Computed values

* hexagonal titanium vanadium aluminum carbide (TiV4AlC2) in P-6m2: MACE-MPA-0 (machine-learned potential) lowest zone-centre optic mode frequency (negative when imaginary) 63.59 cm-1
* Mg3Zr4Al in P4/mmm: MACE-MPA-0 (machine-learned potential) lowest zone-centre optic mode frequency (negative when imaginary) 85.32 cm-1
* monoclinic PbC2O4 in C2/c: rVV10 lowest zone-centre optic mode frequency (negative when imaginary) 63.23 cm-1
* LaAlSi in P-6m2: DFT (PBEsol) lowest zone-centre optic mode frequency (negative when imaginary) 104.5 cm-1
* orthorhombic CdZn3Se3Te in Pmm2: HSE06 hybrid DFT lowest zone-centre optic mode frequency (negative when imaginary) 47.42 cm-1
* hexagonal hafnium vanadium boride (HfV2B6) in P6/mmm: DFT (PBEsol) lowest zone-centre optic mode frequency (negative when imaginary) 242.1 cm-1, basal-plane ρe-ph at 300 K 10.46 micro-ohm cm, c-axis ρe-ph at 300 K 8.788 micro-ohm cm, λe-ph 0.278, electronic MFP λe (T = 300 K) 10.59 nm
* SrO4Br2 in Ccce, on the lattice of SrO4Cl2: vdW-DF-cx (remark: doubtful: it relaxed to a cell whose proportions differ from the given one's by over 8%) lowest zone-centre optic mode frequency (negative when imaginary) 51.16 cm-1
* CdZnS2 in Pmn21: r2SCAN meta-GGA lowest zone-centre optic mode frequency (negative when imaginary) 45.13 cm-1, directionally averaged lattice thermal conductivity κL at 300 K 9.549 W/m-K, directionally averaged lattice thermal conductivity at 300 K without isotope scattering 9.968 W/m-K
* tetragonal manganese cobalt gold nitride (MnCo2AuN) in P4/mmm, using the MnCo2CuN cell parameters: HSE06 hybrid DFT lowest zone-centre optic mode frequency (negative when imaginary) 150.7 cm-1
* trigonal ordered Sn0.5Ge0.5 in P3m1: r2SCAN meta-GGA lowest zone-centre optic mode frequency (negative when imaginary) 37.89 cm-1
* Ca2Cu2SiGe in P-6m2, on the lattice of Ca2Zn2SiGe: HSE06 hybrid DFT lowest zone-centre optic mode frequency (negative when imaginary) 76.25 cm-1
* chalcopyrite CdSiAs2 in I-42d, [110]–[001] shear strain: +3%: B3LYP+SOC lowest zone-centre optic mode frequency (negative when imaginary) 56.15 cm-1
* rhombohedral magnesium lanthanum tin oxide (MgLa2SnO6) in R-3, uniaxially strained by +1.6% along [0001]: PET-OMAD-S+D3(BJ) (machine-learned potential) lowest zone-centre optic mode frequency (negative when imaginary) 59.97 cm-1
* tetragonal Cd4SSe2Te in P-4m2, at p = 6 GPa: HSE06 hybrid DFT lowest zone-centre optic mode frequency (negative when imaginary) 18.83 cm-1
* cubic ZrO2 in Fm-3m: PET-OMat-S (machine-learned potential) lowest zone-centre optic mode frequency (negative when imaginary) 224.5 cm-1
* GaAl3N4 in C2/m, -2% biaxial strain in the (001) plane: DFT (PBEsol) lowest zone-centre optic mode frequency (negative when imaginary) 214.5 cm-1, directionally averaged lattice thermal conductivity κL at 300 K 29.65 W/m-K, directionally averaged lattice thermal conductivity at 300 K without isotope scattering 29.88 W/m-K